| Compound | Space group | Theory | Mean density of states in a window of roughly ±0.2 eV centred on E$_{F}$ [states/eV per atom] |
|---|---|---|---|
| MgCuF$_{6}$ | C2/m | WC | 0.428 |